amorphous ternary oxide containing indium and zinc in a mole ratio of 1 to 1, In atom (with a share of the trapped electrons; neighbours O at 2.15, 2.29, 2.29, 2.36 and 2.38 Å; nearest metal Zn at 2.79 Å; 3.97 Å from the defect) at an O vacancy holding one H (charge -1; as H on metal; the missing O was bonded to 1 In and 2 Zn; nearest metals Zn at 1.8 Å, In at 2.4 Å, Zn at 2.4 Å, In at 3.4 Å and Zn at 3.7 Å)
functional: r2SCAN
remark: a learned potential made the glass; it may ionize in a larger cell; metals trap two of the electrons, and in HSE06 such forms are almost never as stable as charge +1
additional s electron count in the atom's sphere compared with its defect-free value: 0.09

amorphous ternary oxide containing indium and gallium in a mole ratio of 1 to 1, Ga atom (with a share of the trapped electrons; neighbours O at 1.84, 1.94 and 2.02 Å; nearest metal In at 2.79 Å; 4.09 Å from the defect) at an O vacancy holding one H (charge -1; as H on metal; the missing O was bonded to 1 In and 2 Ga; nearest metals Ga at 1.7 Å, In at 2.0 Å, Ga at 3.0 Å, Ga at 3.5 Å and Ga at 3.5 Å)
functional: r2SCAN
remark: a learned potential made the glass; it may ionize in a larger cell; metals trap two of the electrons, and in HSE06 such forms are almost never as stable as charge +1; includes a lasting rearrangement of the glass
additional s electron count in the atom's sphere compared with its defect-free value: 0.12

amorphous ternary oxide containing indium and gallium in a mole ratio of 2 to 1, In atom (with a share of the trapped electrons; neighbours O at 2.18, 2.24 and 2.31 Å; nearest metal Ga at 3.09 Å; 2.82 Å from the defect) at interstitial H (charge -1; as a hydroxyl; nearest metals Ga at 2.3 Å, In at 2.4 Å, In at 2.5 Å, In at 2.7 Å and In at 2.8 Å)
functional: r2SCAN
remark: a learned potential made the glass; it may ionize in a larger cell; metals trap two of the electrons, and in HSE06 such forms are almost never as stable as charge +1
additional s electron count in the atom's sphere compared with its defect-free value: 0.27

amorphous ternary oxide containing indium and gallium in a mole ratio of 1 to 5, In atom (with a share of the trapped electrons; neighbours O at 2.11, 2.19, 2.24 and 2.30 Å; nearest metal Ga at 2.62 Å; 3.51 Å from the defect) at an O vacancy holding one H (charge -1; as H on metal; the missing O was bonded to 3 Ga; nearest metals Ga at 1.9 Å, Ga at 2.1 Å, Ga at 2.2 Å, Ga at 3.2 Å and Ga at 3.3 Å)
functional: r2SCAN
remark: a learned potential made the glass; metals trap two of the electrons, and in HSE06 such forms are almost never as stable as charge +1
additional s electron count in the atom's sphere compared with its defect-free value: 0.07